DFT results

compound, symmetry, system, functional, result
tetragonal Ta₃W₃N₄, P4mm, -1% [110] uniaxial strain, DFT (r2SCAN), "electronic DOS in a window of about ±0.2 eV centered on the Fermi energy 0.257 states/eV per atom; strain energy 2.359 meV per atom; uniaxial stress (+ tensile, − compressive) -6.619 GPa"
orthorhombic Ag₂CuSn, Pmm2, +3% (010) biaxial strain, DFT (PBE), cell length a 4.859 Å; b-axis length 5.825 Å; c-axis length 5.226 Å; mass density 8.935 g/cm³; mean nearest-neighbour distance 2.889 Å; minimum distance from Ag to its nearest neighbors 2.880 Å